W2ScC3 in P63/mmc, hexagonal
functional: r2SCAN
E_p,mid/E_p,max of the three principal plasma energies: 1
solar absorptance of a flat surface: 57 %
light transmittance τ_v of a layer of thickness 10 nm under daylight illumination: 45 %
plasmonic quality factor −ε_1/ε_2 at 633 nm: 0.00
optical reflectance for 633 nm light: 31 %
reflectivity difference ΔR between polarisations at λ = 633 nm: 1 points

Si3O2F6 in C2/c, monoclinic
functional: HSE06
magnetic moment: 0.0 Bohr magnetons per atom

Pd4BiTe7 in R3, rhombohedral
functional: r2SCAN
magnetic moment: 0.0 Bohr magnetons per atom

HgPb2Se3 in R3m, rhombohedral
functional: r2SCAN+rVV10
magnetic moment: 0.0 Bohr magnetons per atom

ZnMgSeS in P3m1, trigonal
functional: HSE06
calculated E_g^dir: 3.05 eV
density: 3.62 g/cc
energy above the lowest-energy combination of other phases: 19 meV per atom

Ta3TiC2N2 in R-3m, rhombohedral
functional: PBEsol
modulus of elasticity in shear: 203 GPa
elastic modulus: 505 GPa

Re4Ta7B4 (121) surface in Immm, orthorhombic
functional: r2SCAN
workfunction: 4.7 eV

Ni3Mg2O8 in C2/m, monoclinic
functional: AMSET without the carriers' screening of phonons (r2SCAN's bands fitted to HSE06's, with spin-orbit coupling)
relative contribution of polar optical phonons to hole scattering in the pure crystal at 600 K: 98 %
AMSET p-type PF_best/PF_worst at 600 K and the optimal doping for the best axis: 1.5
peak thermoelectric power factor (PF) for holes along the most favorable axis calculated with AMSET at 600 K: 4.2 μW/(cm K²)
electrical conductivity σ computed with AMSET for 10¹⁹ cm⁻³ hole doping at 600 K: 1 S/cm
hole mobility at p = 10¹⁹ cm⁻³ and 600 K (AMSET): 1 cm2/V·s